Calculated properties

Task: estimate the HSE06 on r²SCAN geometries result for an O atom (bonded to 1 In, 1 Ga and 1 Zn at 1.88 to 2.20 Å) in amorphous InGaZnO4 (cooled at 3 K/ps) (defect-free, quenched sample 2) (remark: such values missed their lab check; a learned potential made the glass).
Answer: quadrupole coupling C_Q of ¹⁷O 4.20 MHz

Task: estimate the r²SCAN with semicore states result for an O atom (bonded to 3 In and 1 Ga at 2.09 to 2.27 Å) in amorphous mixed oxide of indium, gallium and zinc in the atomic proportions 4:1:1 (defect-free, melt-quenched sample 2) (remark: such values missed their lab check; a learned potential made the glass).
Answer: quadrupole coupling C_Q of ¹⁷O -3.55 MHz

Q: What does HSE06 on r²SCAN geometries give for an O atom (bonded to 2 In and 1 Ga; 3.28 Å from the defect) at interstitial H (charge -1; as a hydroxyl; nearest metals In at 2.6 Å, Ga at 2.6 Å, In at 2.8 Å, In at 2.8 Å and In at 3.1 Å) in a-InGaO (In:Ga = 3:1) (remark: such values missed their lab check; a learned potential made the glass; it may ionize in a larger cell; metals trap two of the electrons, and in HSE06 such forms are almost never as stable as charge +1; includes a lasting rearrangement of the glass)?
A: The quadrupole coupling C_Q of ¹⁷O is 4.16 MHz.

Task: estimate the r²SCAN result for an O atom (bonded to 3 In and 1 Zn; to 1 In and 2 Zn without the defect; 2.63 Å from the defect) at interstitial H (charge -1; as H on metal; nearest metals Zn at 1.6 Å, Zn at 1.7 Å, In at 3.0 Å, Zn at 3.3 Å and In at 3.4 Å) in a-InZnO (In:Zn = 2:1) (remark: such values missed their lab check; a learned potential made the glass; usually not the lowest form at this charge; the sign means little, as η is near 1).
Answer: quadrupole coupling C_Q of ¹⁷O 2.20 MHz and field-gradient asymmetry η 0.96

Task: estimate the LAK on r²SCAN geometries result for an O atom (bonded to 2 In and 2 Zn; 2.91 Å from the defect) at an O vacancy holding one H (charge +1; as H on metal; the missing O was bonded to 2 In and 2 Zn; nearest metals Zn at 1.8 Å, Zn at 2.3 Å, In at 2.5 Å, In at 2.6 Å and Zn at 2.8 Å) in amorphous In-Zn oxide (In:Zn = 1:3) (remark: such values missed their lab check; a learned potential made the glass).
Answer: quadrupole coupling C_Q of ¹⁷O -3.40 MHz

Task: estimate the r²SCAN result for an O atom (bonded to 2 Ga and 1 Zn; 2.21 Å from the defect) at interstitial H (charge -1; as a hydroxyl; nearest metals Ga at 2.4 Å, Zn at 2.6 Å, In at 3.0 Å, Ga at 3.1 Å and Zn at 3.3 Å) in amorphous mixed oxide of indium, gallium and zinc in the atomic proportions 1:3:2 (remark: such values missed their lab check; a learned potential made the glass; metals trap two of the electrons, and in HSE06 such forms are almost never as stable as charge +1; includes a lasting rearrangement of the glass).
Answer: quadrupole coupling C_Q of ¹⁷O 5.38 MHz and field-gradient asymmetry η 0.37

Q: What does r²SCAN give for an O atom (bonded to 4 Zn; 3.27 Å from the defect) at an O vacancy holding one H (charge +1; as H on metal; the missing O was bonded to 1 In, 1 Ga and 2 Zn; nearest metals Zn at 2.0 Å, Zn at 2.0 Å, In at 2.2 Å, Ga at 2.5 Å and Zn at 3.4 Å) in amorphous mixed oxide of indium, gallium and zinc in the atomic proportions 1:1:2 (remark: such values missed their lab check; a learned potential made the glass)?
A: The quadrupole coupling C_Q of ¹⁷O is -0.81 MHz and the field-gradient asymmetry η is 0.28.

Q: What does HSE06 on r²SCAN geometries give for an O atom (bonded to 2 In and 1 Ga; 3.47 Å from the defect) at interstitial H (charge -1; as H on metal; nearest metals Zn at 1.6 Å, Zn at 1.7 Å, In at 2.6 Å, Ga at 2.9 Å and Zn at 3.2 Å) in amorphous mixed oxide of indium, gallium and zinc in the atomic proportions 2:1:1 (remark: such values missed their lab check; a learned potential made the glass; usually not the lowest form at this charge; includes a lasting rearrangement of the glass)?
A: The quadrupole coupling C_Q of ¹⁷O is 5.92 MHz.

Q: What does LAK on r²SCAN geometries give for an O atom (bonded to 3 Ga at 1.86 to 1.93 Å) (the 2nd highest in coupling of 3 such) in amorphous Ga-Zn oxide (Ga:Zn = 5:1) (defect-free, quenched sample 1) (remark: such values missed their lab check; a learned potential made the glass)?
A: The quadrupole coupling C_Q of ¹⁷O is 5.81 MHz.

Q: What does LAK on r²SCAN geometries give for an O atom (bonded to 3 In and 1 Zn; 2.87 Å from the defect) at an O vacancy holding two H (charge +2; as one H on metal and a hydroxyl; the missing O was bonded to 2 In and 2 Ga; nearest metals Ga at 1.8 Å, Ga at 2.2 Å, In at 2.4 Å, In at 2.5 Å and Zn at 3.5 Å) in amorphous In-Ga-Zn oxide (In:Ga:Zn = 4:2:3) (remark: such values missed their lab check; a learned potential made the glass)?
A: The quadrupole coupling C_Q of ¹⁷O is -2.06 MHz.

Task: estimate the LAK on r²SCAN geometries result for an O atom (bonded to 1 In and 2 Ga; 3.90 Å from the defect) at interstitial H (charge +1; as a hydroxyl; nearest metals Ga at 2.4 Å, In at 2.6 Å, In at 2.6 Å, In at 2.9 Å and In at 3.2 Å) in amorphous In-Ga oxide (In:Ga = 1:1) (remark: such values missed their lab check; a learned potential made the glass).
Answer: quadrupole coupling C_Q of ¹⁷O -4.11 MHz

Q: What does r²SCAN with semicore states give for an O atom (bonded to 4 In at 2.11 to 2.18 Å) in amorphous In-Ga-Zn oxide (In:Ga:Zn = 3:1:1) (defect-free, quenched sample 4) (remark: such values missed their lab check; a learned potential made the glass)?
A: The quadrupole coupling C_Q of ¹⁷O is -2.28 MHz.

Q: What does LAK on r²SCAN geometries give for an O atom (bonded to 2 Ga and 1 Zn; 3.72 Å from the defect) at an O vacancy holding two H (charge +2; as one H on metal and a hydroxyl; the missing O was bonded to 2 In, 1 Ga and 1 Zn; nearest metals Zn at 2.0 Å, Ga at 2.1 Å, In at 2.5 Å, In at 2.9 Å and Ga at 3.2 Å) in amorphous In-Ga-Zn oxide (In:Ga:Zn = 1:2:1) (remark: such values missed their lab check; a learned potential made the glass)?
A: The quadrupole coupling C_Q of ¹⁷O is 5.09 MHz.

Task: estimate the r²SCAN result for an O atom (bonded to 1 In, 1 Ga and 1 Zn at 1.88 to 2.09 Å) in amorphous mixed oxide of indium, gallium and zinc in the atomic proportions 2:1:2 (defect-free, melt-quenched sample 2) (remark: such values missed their lab check; a learned potential made the glass).
Answer: quadrupole coupling C_Q of ¹⁷O 4.69 MHz and field-gradient asymmetry η 0.55

Q: What does LAK on r²SCAN geometries give for an O atom (bonded to 3 Ga; 2.55 Å from the defect) at an O vacancy (charge 0; the missing O was bonded to 3 Ga; nearest metals Ga at 1.1 Å, Ga at 1.7 Å, Ga at 2.6 Å, Ga at 3.1 Å and Ga at 3.5 Å) in amorphous Ga2O3 (remark: such values missed their lab check; a learned potential made the glass)?
A: The quadrupole coupling C_Q of ¹⁷O is 5.07 MHz.

Task: estimate the r²SCAN result for an O atom (bonded to 3 In and 1 Zn at 2.00 to 2.23 Å) in amorphous mixed oxide of indium, gallium and zinc in the atomic proportions 2:3:1 (defect-free, melt-quenched sample 1) (remark: such values missed their lab check; a learned potential made the glass).
Answer: quadrupole coupling C_Q of ¹⁷O 2.46 MHz and field-gradient asymmetry η 0.61

Task: estimate the HSE06 on r²SCAN geometries result for an O atom (bonded to 1 In, 1 Ga and 1 Zn; 3.21 Å from the defect) at an O vacancy holding one H (charge -1; as H on metal; the missing O was bonded to 2 Ga and 1 Zn; nearest metals Ga at 1.8 Å, Zn at 1.9 Å, Ga at 2.7 Å, Ga at 3.1 Å and Ga at 3.4 Å) in amorphous mixed oxide of indium, gallium and zinc in the atomic proportions 1:1:4 (remark: such values missed their lab check; a learned potential made the glass; it may ionize in a larger cell; metals trap two of the electrons, and in HSE06 such forms are almost never as stable as charge +1).
Answer: quadrupole coupling C_Q of ¹⁷O 5.49 MHz

Q: What does LAK on r²SCAN geometries give for an O atom (bonded to 1 Ga and 2 Zn; 3.47 Å from the defect) at an O vacancy holding two H (charge +2; as one H on metal and a hydroxyl; the missing O was bonded to 2 Ga and 1 Zn; nearest metals Ga at 1.7 Å, Ga at 2.1 Å, Zn at 2.2 Å, Zn at 3.3 Å and Zn at 3.5 Å) in a-GaZnO (Ga:Zn = 1:1) (remark: such values missed their lab check; a learned potential made the glass)?
A: The quadrupole coupling C_Q of ¹⁷O is 5.30 MHz.

Task: estimate the r²SCAN with semicore states result for an O atom (bonded to 4 In at 2.15 to 2.32 Å) in amorphous mixed oxide of indium, gallium and zinc in the atomic proportions 10:1:1 (defect-free, melt-quenched sample 4) (remark: such values missed their lab check; a learned potential made the glass).
Answer: quadrupole coupling C_Q of ¹⁷O 4.62 MHz

Task: estimate the HSE06 on r²SCAN geometries result for an O atom (bonded to 2 In and 2 Zn at 2.01 to 2.31 Å) in a-InZnO (In:Zn = 1:1) (defect-free, melt-quenched sample 2) (remark: such values missed their lab check; a learned potential made the glass).
Answer: quadrupole coupling C_Q of ¹⁷O 3.17 MHz

Task: estimate the r²SCAN result for an O atom (bonded to 3 In; 3.19 Å from the defect) at an O vacancy holding two H (charge 0; as two H on metals; the missing O was bonded to 4 In; nearest metals In at 2.1 Å, In at 2.4 Å, In at 2.7 Å, In at 2.8 Å and In at 3.5 Å) in amorphous In2O3 (remark: such values missed their lab check; a learned potential made the glass; includes a lasting rearrangement of the glass).
Answer: quadrupole coupling C_Q of ¹⁷O 4.82 MHz and field-gradient asymmetry η 0.04

Task: estimate the r²SCAN result for an O atom (bonded to 2 In and 2 Zn; 3.99 Å from the defect) at an O vacancy (charge 0; the missing O was bonded to 2 In and 1 Ga; nearest metals In at 1.7 Å, In at 1.9 Å, Ga at 2.3 Å, In at 3.3 Å and In at 3.7 Å) in amorphous In-Ga-Zn oxide (In:Ga:Zn = 3:1:2) (remark: such values missed their lab check; a learned potential made the glass; it may ionize in a larger cell; the sign means little, as η is near 1).
Answer: quadrupole coupling C_Q of ¹⁷O 1.99 MHz and field-gradient asymmetry η 0.97

Q: What does HSE06 on r²SCAN geometries give for an O atom (bonded to 1 In and 2 Ga; 1.80 Å from the defect) at interstitial H (charge +1; as a hydroxyl; nearest metals Ga at 2.3 Å, In at 2.5 Å, In at 2.5 Å, Ga at 2.7 Å and Ga at 2.9 Å) in a-InGaO (In:Ga = 1:2) (remark: such values missed their lab check; a learned potential made the glass)?
A: The quadrupole coupling C_Q of ¹⁷O is -4.73 MHz.

Q: What does HSE06 on r²SCAN geometries give for an O atom (bonded to 2 Ga and 1 Zn; 3.02 Å from the defect) at an O vacancy (charge 0; the missing O was bonded to 3 Ga; nearest metals Ga at 1.6 Å, Ga at 1.7 Å, Ga at 2.4 Å, Ga at 2.8 Å and Ga at 3.2 Å) in amorphous mixed oxide of indium, gallium and zinc in the atomic proportions 1:4:1 (remark: such values missed their lab check; a learned potential made the glass)?
A: The quadrupole coupling C_Q of ¹⁷O is 5.44 MHz.